DFT results

| crystal | symmetry | theory | result |
|---|---|---|---|
| tetragonal LiBeBN$_2$ | I-4m2, No. 119 | r2SCAN+rVV10 | net magnetization 0.00 μB per atom |
| Tl2AuSbSe3 | P213 | r2SCAN+rVV10 | calculated band-gap energy 0.89 eV |